Simulation summary

We ran ωB97M-V//r2SCAN+rVV10 on the reaction Zr* + F* + Hhfac(g) → Zr(hfac)* + HF(g) at the added Zr atom (originally bonded to 6 F) on β-ZrF4(100) bearing one additional ZrF4 unit (surface area of 1.54 nm² per cell) (remark: not checked against measurements) and found that its ligand uptake energy (negative = exothermic) is -0.60 eV.